Computed values

According to scalar-relativistic r²SCAN, the Mg + Tl system (two neutral atoms in free space) (for the lowest-energy unrestricted determinant found) has an expectation value of S² (0.6 Å apart) of 0.76, an expectation value of S² (0.7 Å apart) of 0.76, an expectation value of S² (0.8 Å apart) of 0.76, an expectation value of S² (0.9 Å apart) of 3.76, an expectation value of S² (1 Å apart) of 3.76 and an expectation value of S² (1.1 Å apart) of 3.75.

At the scalar-relativistic r²SCAN level, an isolated pair of neutral Li and I atoms (lowest electronic state found, spin-unrestricted) shows an expectation value of S² (0.1 Å apart) of 2.00, an expectation value of S² (0.125 Å apart) of 2.00, an expectation value of S² (0.15 Å apart) of 0.82, an expectation value of S² (0.2 Å apart) of 0.00, an expectation value of S² (0.25 Å apart) of 0.00 and an expectation value of S² (0.3 Å apart) of 0.00.

According to scalar-relativistic r²SCAN, a neutral He atom interacting with a second neutral He atom in vacuum (for the lowest-energy unrestricted determinant found) has an expectation value of S² (1.2 Å apart) of 0.00, an expectation value of S² (1.3 Å apart) of 0.00, an expectation value of S² (1.4 Å apart) of 0.00, an expectation value of S² (1.5 Å apart) of 0.00, an expectation value of S² (1.6 Å apart) of 0.00 and an expectation value of S² (1.8 Å apart) of 0.00.

At the scalar-relativistic r²SCAN level, the Sb + Pb system (two neutral atoms in free space) (for the lowest-energy unrestricted determinant found) shows an expectation value of S² (1.5 Å apart) of 0.76, an expectation value of S² (1.6 Å apart) of 0.76, an expectation value of S² (1.8 Å apart) of 0.76, an expectation value of S² (2 Å apart) of 0.76, an expectation value of S² (2.2 Å apart) of 0.76 and an expectation value of S² (2.4 Å apart) of 0.76.

At the scalar-relativistic r²SCAN level, an isolated pair of neutral Na and V atoms (lowest electronic state found, spin-unrestricted) shows an expectation value of S² (0.15 Å apart) of 6.00, an expectation value of S² (0.2 Å apart) of 2.00, an expectation value of S² (0.25 Å apart) of 2.00, an expectation value of S² (0.3 Å apart) of 2.00, an expectation value of S² (0.35 Å apart) of 2.02 and an expectation value of S² (0.4 Å apart) of 0.00.

According to scalar-relativistic r²SCAN, the Ni + In system (two neutral atoms in free space) (for the lowest-energy unrestricted determinant found) has an expectation value of S² (2.2 Å apart) of 0.78.

According to scalar-relativistic r²SCAN, the Zn + Kr system (two neutral atoms in free space) (for the lowest-energy unrestricted determinant found) has an expectation value of S² (3.25 Å apart) of 0.00 and an expectation value of S² (3.5 Å apart) of 0.00.

At the scalar-relativistic r²SCAN level, the Zr + Bi system (two neutral atoms in free space) (for the lowest-energy unrestricted determinant found) shows an expectation value of S² (0.35 Å apart) of 0.75, an expectation value of S² (0.4 Å apart) of 3.76, an expectation value of S² (0.45 Å apart) of 8.75, an expectation value of S² (0.5 Å apart) of 3.76, an expectation value of S² (0.6 Å apart) of 0.76 and an expectation value of S² (0.7 Å apart) of 0.75.

At the scalar-relativistic r²SCAN level, the Ar + I system (two neutral atoms in free space) (for the lowest-energy unrestricted determinant found) shows an expectation value of S² (1.2 Å apart) of 0.75, an expectation value of S² (1.3 Å apart) of 0.75, an expectation value of S² (1.4 Å apart) of 0.75, an expectation value of S² (1.5 Å apart) of 0.75, an expectation value of S² (1.6 Å apart) of 0.75 and an expectation value of S² (1.8 Å apart) of 0.75.

At the scalar-relativistic r²SCAN level, the Ru + Bi system (two neutral atoms in free space) (for the lowest-energy unrestricted determinant found) shows an expectation value of S² (0.4 Å apart) of 0.76, an expectation value of S² (0.45 Å apart) of 0.75, an expectation value of S² (0.5 Å apart) of 0.75, an expectation value of S² (0.6 Å apart) of 0.75, an expectation value of S² (0.7 Å apart) of 0.77 and an expectation value of S² (0.8 Å apart) of 0.76.

According to scalar-relativistic r²SCAN, the Sc + Ir system (two neutral atoms in free space) (for the lowest-energy unrestricted determinant found) has an expectation value of S² (0.7 Å apart) of 0.00, an expectation value of S² (0.8 Å apart) of 0.00, an expectation value of S² (0.9 Å apart) of 0.00, an expectation value of S² (1 Å apart) of 0.00, an expectation value of S² (1.1 Å apart) of 0.00 and an expectation value of S² (1.2 Å apart) of 0.00.

At the scalar-relativistic r²SCAN level, the Ga + Sr system (two neutral atoms in free space) (for the lowest-energy unrestricted determinant found) shows an expectation value of S² (1.2 Å apart) of 0.76, an expectation value of S² (1.3 Å apart) of 0.76, an expectation value of S² (1.4 Å apart) of 0.76, an expectation value of S² (1.5 Å apart) of 0.76, an expectation value of S² (1.6 Å apart) of 0.76 and an expectation value of S² (1.8 Å apart) of 3.76.

According to scalar-relativistic r²SCAN, the Cl + Hg system (two neutral atoms in free space) (for the lowest-energy unrestricted determinant found) has an expectation value of S² (0.3 Å apart) of 0.75, an expectation value of S² (0.35 Å apart) of 3.75, an expectation value of S² (0.4 Å apart) of 3.76, an expectation value of S² (0.45 Å apart) of 0.76, an expectation value of S² (0.5 Å apart) of 0.76 and an expectation value of S² (0.6 Å apart) of 0.75.

According to scalar-relativistic r²SCAN, the Pd + W system (two neutral atoms in free space) (for the lowest-energy unrestricted determinant found) has an expectation value of S² (1.5 Å apart) of 2.01, an expectation value of S² (1.6 Å apart) of 6.03, an expectation value of S² (1.8 Å apart) of 6.04, an expectation value of S² (2 Å apart) of 6.03 and an expectation value of S² (2.2 Å apart) of 6.05.

At the scalar-relativistic r²SCAN level, the Ge + Tc system (two neutral atoms in free space) (for the lowest-energy unrestricted determinant found) shows an expectation value of S² (0.3 Å apart) of 0.75, an expectation value of S² (0.35 Å apart) of 3.75, an expectation value of S² (0.4 Å apart) of 3.75, an expectation value of S² (0.45 Å apart) of 3.76, an expectation value of S² (0.5 Å apart) of 0.75 and an expectation value of S² (0.6 Å apart) of 0.75.

According to scalar-relativistic r²SCAN, an isolated pair of neutral C and F atoms (lowest electronic state found, spin-unrestricted) has an expectation value of S² (0.25 Å apart) of 3.75, an expectation value of S² (0.3 Å apart) of 3.75, an expectation value of S² (0.35 Å apart) of 0.75, an expectation value of S² (0.4 Å apart) of 0.75, an expectation value of S² (0.45 Å apart) of 0.75 and an expectation value of S² (0.5 Å apart) of 0.75.

According to scalar-relativistic r²SCAN, the Cl + Ni system (two neutral atoms in free space) (for the lowest-energy unrestricted determinant found) has an expectation value of S² (1.1 Å apart) of 0.75, an expectation value of S² (1.2 Å apart) of 0.76, an expectation value of S² (1.3 Å apart) of 0.76, an expectation value of S² (1.4 Å apart) of 0.76, an expectation value of S² (1.5 Å apart) of 0.76 and an expectation value of S² (1.6 Å apart) of 0.77.

At the scalar-relativistic r²SCAN level, the La + Ir system (two neutral atoms in free space) (for the lowest-energy unrestricted determinant found) shows an expectation value of S² (0.9 Å apart) of 0.00, an expectation value of S² (1 Å apart) of 0.00, an expectation value of S² (1.1 Å apart) of 0.00, an expectation value of S² (1.2 Å apart) of 0.00, an expectation value of S² (1.3 Å apart) of 0.00 and an expectation value of S² (1.4 Å apart) of 0.00.

According to scalar-relativistic r²SCAN, an isolated pair of neutral Ti and Ga atoms (lowest electronic state found, spin-unrestricted) has an expectation value of S² (0.25 Å apart) of 3.76, an expectation value of S² (0.3 Å apart) of 3.77, an expectation value of S² (0.35 Å apart) of 3.77, an expectation value of S² (0.4 Å apart) of 0.75, an expectation value of S² (0.45 Å apart) of 3.77 and an expectation value of S² (0.5 Å apart) of 3.77.

At the scalar-relativistic r²SCAN level, the N + Sc system (two neutral atoms in free space) (for the lowest-energy unrestricted determinant found) shows an expectation value of S² (0.9 Å apart) of 0.47, an expectation value of S² (1 Å apart) of 0.21, an expectation value of S² (1.1 Å apart) of 0.00, an expectation value of S² (1.2 Å apart) of 0.00, an expectation value of S² (1.3 Å apart) of 0.00 and an expectation value of S² (1.4 Å apart) of 0.00.

At the scalar-relativistic r²SCAN level, the Na + Ta system (two neutral atoms in free space) (for the lowest-energy unrestricted determinant found) shows an expectation value of S² (0.6 Å apart) of 2.01, an expectation value of S² (0.7 Å apart) of 0.00, an expectation value of S² (0.8 Å apart) of 0.00, an expectation value of S² (0.9 Å apart) of 0.00, an expectation value of S² (1 Å apart) of 0.00 and an expectation value of S² (1.1 Å apart) of 0.00.

According to scalar-relativistic r²SCAN, the Tc + W system (two neutral atoms in free space) (for the lowest-energy unrestricted determinant found) has an expectation value of S² (0.8 Å apart) of 3.76, an expectation value of S² (0.9 Å apart) of 1.14, an expectation value of S² (1 Å apart) of 1.05, an expectation value of S² (1.1 Å apart) of 1.04, an expectation value of S² (1.2 Å apart) of 0.76 and an expectation value of S² (1.3 Å apart) of 0.76.

At the scalar-relativistic r²SCAN level, the Cr + Au system (two neutral atoms in free space) (for the lowest-energy unrestricted determinant found) shows an expectation value of S² (1.3 Å apart) of 3.76, an expectation value of S² (1.4 Å apart) of 8.77, an expectation value of S² (1.5 Å apart) of 8.77, an expectation value of S² (1.6 Å apart) of 8.78, an expectation value of S² (1.8 Å apart) of 8.78 and an expectation value of S² (2 Å apart) of 8.79.

At the scalar-relativistic r²SCAN level, the H + Ti system (two neutral atoms in free space) (for the lowest-energy unrestricted determinant found) shows an expectation value of S² (0.6 Å apart) of 3.75, an expectation value of S² (0.7 Å apart) of 1.13, an expectation value of S² (0.8 Å apart) of 1.20, an expectation value of S² (0.9 Å apart) of 3.76, an expectation value of S² (1 Å apart) of 3.76 and an expectation value of S² (1.1 Å apart) of 3.76.

At the scalar-relativistic r²SCAN level, an isolated pair of neutral Zn and Re atoms (lowest electronic state found, spin-unrestricted) shows an expectation value of S² (1.4 Å apart) of 3.79, an expectation value of S² (1.5 Å apart) of 3.80, an expectation value of S² (1.6 Å apart) of 3.81, an expectation value of S² (1.8 Å apart) of 3.85, an expectation value of S² (2 Å apart) of 8.82 and an expectation value of S² (2.2 Å apart) of 8.84.

At the scalar-relativistic r²SCAN level, an isolated pair of neutral Zn and Ir atoms (lowest electronic state found, spin-unrestricted) shows an expectation value of S² (1.4 Å apart) of 0.75, an expectation value of S² (1.5 Å apart) of 0.76, an expectation value of S² (1.6 Å apart) of 0.76, an expectation value of S² (1.8 Å apart) of 0.85, an expectation value of S² (2 Å apart) of 3.78 and an expectation value of S² (2.2 Å apart) of 3.78.

At the scalar-relativistic r²SCAN level, an isolated pair of neutral F and I atoms (lowest electronic state found, spin-unrestricted) shows an expectation value of S² (0.5 Å apart) of 0.00, an expectation value of S² (0.6 Å apart) of 0.00, an expectation value of S² (0.7 Å apart) of 0.00, an expectation value of S² (0.8 Å apart) of 0.00, an expectation value of S² (0.9 Å apart) of 0.00 and an expectation value of S² (1 Å apart) of 0.00.

According to scalar-relativistic r²SCAN, the Ti + Se system (two neutral atoms in free space) (for the lowest-energy unrestricted determinant found) has an expectation value of S² (2 Å apart) of 2.04.

According to scalar-relativistic r²SCAN, the V + Hg system (two neutral atoms in free space) (for the lowest-energy unrestricted determinant found) has an expectation value of S² (0.3 Å apart) of 0.75, an expectation value of S² (0.35 Å apart) of 0.75, an expectation value of S² (0.4 Å apart) of 3.76, an expectation value of S² (0.45 Å apart) of 3.76, an expectation value of S² (0.5 Å apart) of 3.76 and an expectation value of S² (0.6 Å apart) of 3.77.

According to scalar-relativistic r²SCAN, an isolated pair of neutral H and Ba atoms (lowest electronic state found, spin-unrestricted) has an expectation value of S² (1.2 Å apart) of 0.75, an expectation value of S² (1.3 Å apart) of 0.75, an expectation value of S² (1.4 Å apart) of 0.75, an expectation value of S² (1.5 Å apart) of 0.75, an expectation value of S² (1.6 Å apart) of 0.75 and an expectation value of S² (1.8 Å apart) of 0.75.

At the scalar-relativistic r²SCAN level, the K + Pb system (two neutral atoms in free space) (for the lowest-energy unrestricted determinant found) shows an expectation value of S² (1.3 Å apart) of 0.76, an expectation value of S² (1.4 Å apart) of 0.76, an expectation value of S² (1.5 Å apart) of 0.76, an expectation value of S² (1.6 Å apart) of 0.76, an expectation value of S² (1.8 Å apart) of 0.75 and an expectation value of S² (2 Å apart) of 0.75.

According to scalar-relativistic r²SCAN, an isolated pair of neutral Cr and Kr atoms (lowest electronic state found, spin-unrestricted) has an expectation value of S² (1.2 Å apart) of 6.02, an expectation value of S² (1.3 Å apart) of 6.02, an expectation value of S² (1.4 Å apart) of 6.02, an expectation value of S² (1.5 Å apart) of 6.03, an expectation value of S² (1.6 Å apart) of 6.05 and an expectation value of S² (1.8 Å apart) of 12.